DFT results

TiNiSi (P-62m), (11-20) surface
functional: r2SCAN
surface energy per unit area: 2.53 J m⁻²

ZrCoNi2P (No. 59)
functional: r2SCAN+rVV10
remark: the magnetic order is undecided
max. atomic moment: 2.02 μB
magnetization: 0.43 T
absolute spin polarisation at the Fermi level: 32 %

Lu2MoO5 (No. 12)
functional: r2SCAN
V/N: 12.7 Å³/atom

TmFePd6 (No. 123)
functional: r2SCAN
crystal density: 11.56 g cm⁻³
decomposition energy (negative if stable): 19 meV/atom
density of states at the Fermi level: 0.46 per eV per atom